Calculated properties

| crystal | symmetry | system | method | result |
|---|---|---|---|---|
| monazite-type CaSO4 | P21/c | - | r2SCAN+rVV10 | work of adhesion to Ag(111) by r2SCAN+rVV10 0.38 J/m²; energy of the interface with Ag(111) by r2SCAN+rVV10 1.31 J/m²; wetting ratio with Ag(111) by r2SCAN+rVV10 0.16 |
| SrAl4O7 | C2/c | - | r2SCAN+rVV10 | work of adhesion to Ag(111) by r2SCAN+rVV10 0.65 J/m²; energy of the interface with Ag(111) by r2SCAN+rVV10 2.12 J/m²; wetting ratio with Ag(111) by r2SCAN+rVV10 0.28 |
| perovskite SrHfS3 | - | partner: Ag(111), face: (0 1 0) | r2SCAN+rVV10 | work of adhesion to Ag(111) by r2SCAN+rVV10 1.05 J/m²; wetting ratio with Ag(111) by r2SCAN+rVV10 0.45 |